## La5ZnI4 in I4/m
r²SCAN+rVV10 results
magnetization M: 0.00 μ_B/atom

## orthorhombic Sc₄PtGa₃ in Pmm2
r²SCAN results
width of the photon-energy range with indefinite permittivity: 0.00 eV
chroma C*: 9
L* value: 76
CIELAB red–green component: 4
b* color value (+ yellow, − blue): 8
minimum ħω_p over polarizations: 1.64 eV